Calculated properties

Within r²SCAN, TaNbOs (I4mm) is found to have a mean atomic volume of 16.6 Å³ per atom.

W3ReC3 (P3m1) was studied in r2SCAN+rVV10, where its mean atomic volume equals 11.0 Å³ per atom.

HfAuIn (F-43m) was studied in PBE, where its mean atomic volume equals 22.7 Å³ per atom.

Within r²SCAN, MgFeScS4 (Imma) is found to have a mean atomic volume of 20.1 Å³ per atom.

Within r²SCAN, aluminum phosphide (Cmc21) is found to have a mean atomic volume of 22.2 Å³ per atom.

Within r²SCAN, Na2PdTe2 (Immm) is found to have a mean atomic volume of 27.4 Å³ per atom.

Within PBE, ordered Cs0.5Rb0.5Au (I41/amd) is found to have a mean atomic volume of 48.3 Å³ per atom.

Within r²SCAN, LuCmO3 (R3c) is found to have a mean atomic volume of 14.6 Å³ per atom.